Calculated properties

* C3Nb4Si MAX phase, (10-12) face: r2SCAN E_surf 2.17 J/m^2
* CrMgO4 (space group Cmcm): HSE06 calculated band-gap energy 3.92 eV
* altaite (PbTe), (100) face: r2SCAN ionization potential (IP) 4.76 eV [measured: PbTe (Fm-3m): ionisation energy 5 eV (photoemission threshold)]
* Na8Au2Te5Cl30 (space group P-1): r2SCAN shear modulus 4 GPa, Young's modulus of elasticity 10 GPa
* ScPd4Cd3 (space group I4/mmm): r2SCAN formation enthalpy -0.61 eV atom⁻¹
* BaO4SiSr (space group P2_1/c): r2SCAN volumetric mass density 5.09 g/cm3, formation energy ΔEcp relative to the most competing phases -13 meV per atom, cohesive energy per atom 6.13 eV atom⁻¹
* GeHg2P4Si (space group I-42m), face: (0 0 1): r²SCAN+rVV10 (remark: with most of the surface rearranged) average surface energy γ_avg of the Wulff particle 0.66 J/m^2, percentage of total facet area from the dominant form in the equilibrium morphology 44 %, equilibrium morphology flatness 1.08, degree of elongation of the equilibrium particle shape 1, particle sphericity from the Wulff construction 0.97, formation energy of a 5 nm nanoparticle 0.131 eV atom⁻¹
* O4PaSm (space group I4_1/amd): r2SCAN shear modulus 82 GPa, Young's modulus of elasticity 216 GPa
* BFeSi (space group C2/m): r2SCAN net magnetic moment μ 0.00 μB per atom
* O32SiSn2TcZr12 (space group P1): r2SCAN (remark: the magnetic order is undecided) maximum local magnetic moment 1.70 μ_B, magnetisation μ0M 0.06 T, magnetic energy difference ΔE = E_other − EFM (lowest-energy other order) 0.0 meV per magnetic atom
* LiNi16Si24Te8 (space group P3m1): r2SCAN net magnetic moment μ 0.00 μB per atom
* CsKYSc8Zr5N16 (space group P2/m): r2SCAN calculated band-gap energy 0.00 eV
* As2BaSn (space group C2/c), nonmagnetic calculation: r2SCAN volumetric mass density 5.27 g/cm3, cohesive energy per atom 3.52 eV atom⁻¹
* Y2Ni3Ga (space group P63/mmc): r2SCAN volumetric mass density 7.33 g/cm3, formation energy ΔEcp relative to the most competing phases 34 meV per atom, cohesive energy per atom 4.66 eV atom⁻¹, Fermi-level density of states 0.69 per eV per atom
* Ca6SnO8 (space group Fm-3m), (211) surface: r2SCAN (remark: on (211), next to Ca and O) r2SCAN dissociative adsorption energy of H2 (adjacent fragments) -0.76 eV
* BiCa2O6V (space group Cmc2_1), (110) face: r2SCAN E_surf 0.66 J/m^2